crystal, system, method, remark, ΔE_rxn (separated reactants → adsorbed products) [eV]
amorphous TiO2 film surface with an areal OH density of 4.1/nm², "reaction [C2H3O2]* + MoO2Cl2 → Cl* + [C2H3O2]MoO2Cl* at a full inhibitor layer of acetic acid (bound by AcOH + OH* → C2H3O2* + H2O; 4.1 per nm²), less one molecule per cell,, A = 1.46 nm² per cell", ωB97M-V//r2SCAN+rVV10, not checked against measurements; one patch of a glass that a learned potential made, -0.53